{"compound": "W2RuN", "space_group": "P63/mmc", "system": "(10-11) surface", "method": "r2SCAN", "work function Φ [eV]": 4.57}